{"compound": "tetragonal rutile O2Sn", "system": "tin vacancies, net charge -4 per defect, number density 1 x 10^20/cm^3, scattering by free charge carriers excluded", "method": "PBEsol (partly with r2SCAN force constants) + T-matrix and Boltzmann transport", "remark": "the same calculation in r2SCAN missed its lab check on dopants that give free carriers; the defect's scattering is probably a little low; the change in the bonds probably reaches beyond the atoms calculated; a lower structure may have been missed; this charge state may not be the stable one", "lattice thermal conductivity at 300 K (perpendicular to c) [W/(m K)]": 17.8, "lattice thermal conductivity at 300 K (along c) [W/(m K)]": 24.3}